Computed values

Formula	Symmetry	System	Theory	Remark	Result
initially clean Rh(100) after adsorption of 0.9 O atoms per nm²	-	reaction 1/2 O2(g) → O(surface), A = 1.15 nm² per surface cell	RPBE//r2SCAN+rVV10	r2SCAN+rVV10 missed its lab check	integral reaction energy at this coverage, averaged from zero coverage -1.69 eV
IM2 along the aqueous-phase pathway for Si–N bond breaking by the HF₂⁻ anion in the Si(NHSiH₃)₂(NH₂)-NHSiH₃ cluster model of silicon nitride	-	3 further explicit waters, etchant at 1 mol/L, associative path; at this point: adduct	ωB97M-V/SMD//B3LYP-D4	-	Wiberg bond index (WBI) for the Si-N bond to the departing group 0.55; IAO atomic charge at the Si centre 1.76 e; IAO partial charge of the leaving nitrogen atom -0.99 e; WBI of the newly formed Si–F bond 0.44
ZnTe (zinc telluride)	#216	slip by 1/2[1-10] on the (111) plane, shuffle plane, 3% compression along the slip-plane normal, work done against that constant stress included	LDA on r2SCAN geometries	not checked against measurements	unstable stacking energy, atoms relaxed laterally as well as along the fault normal 629 mJ/m²
intermetallic PtCu₃	#221	after r2SCAN structural relaxation	LAK	-	Fermi velocity averaged over the Fermi surface 8.54 ×10⁵ m/s
amorphous HfO₂ with 6.7 OH/nm²	-	reaction O-H* + HfCp(NMe2)3 → O-Hf(C5H5)(NMe2)2* + HNMe2 (HfCp(NMe2)3 = (cyclopentadienyl)tris(dimethylamido)hafnium) at a full inhibitor layer of butyl(dimethylamino)dimethylsilane (bound by SiMe2(nBu)(NMe2) + H* → SiC6H15* + C2H7N; 2.5 per nm²), 1.19 nm² supercell, gas pressure 10 Pa	transition-state theory on r2SCAN+rVV10	not checked against measurements; from a constrained structure, not a true saddle; one patch of a glass that a learned potential made; the final products' energy is unknown; with estimated vibrations	log10 of the net rate per site in s⁻¹ at 150 °C, ignoring competing reactions -74.3; log10 of the net rate per site in s⁻¹ at 250 °C, ignoring competing reactions -61.4; log10 of the net rate per site in s⁻¹ at 350 °C, ignoring competing reactions -52.7
reaction Ta(NH3)Cp(CO)2* → TaCp(CO)2* + NH3* on N-terminated ε-TaN(10-11)	-	-	r2SCAN+rVV10//rev-vdW-DF2	this method puts whole depositions too far uphill; a bond is so stretched that an adsorbate may be little more than its pieces; a pose with a barely broken bond is lower	ΔE of reaction with adsorbates at infinite separation -0.88 eV
N DB (two Si backbonds) + H near the Si₂N₂O/Si(001) interface	-	at a depth of 3.2 Å in amorphous Si₂N₂O from interface 2	HSE	one site in one model; a lower structure may be missing; not checked against measurements	binding energy (positive if bound) relative to interstitial H 4.5 Å into the amorphous Si2N2O (Fermi level at the VBM of Si) 1.36 eV; binding energy (positive if bound) relative to interstitial H 4.5 Å into the amorphous Si2N2O (Fermi level at mid-gap of Si) 1.36 eV; binding energy (positive if bound) relative to interstitial H 4.5 Å into the amorphous Si2N2O (Fermi level at the CBM of Si) 1.36 eV
interstitial O in amorphous Ga-Zn oxide (Ga:Zn = 2:1)	-	at a site where it rests at charge 0 as a peroxide ion, with O bonded to Ga at 2.04 Å, Ga at 2.21 Å, and O bonded to Zn at 1.94 Å, Ga at 2.03 Å	HSE06 (relaxed in HSE06)	a learned potential made the glass; not checked against measurements, and a related check on crystals missed; one site in one model	Ec − ε(0/-1) 1.50 eV; Ec − ε(-1/-2) 1.99 eV; ε(0/-2) − Ev 1.60 eV; ε(0/-1) − Ev 1.84 eV; ε(-1/-2) − Ev 1.35 eV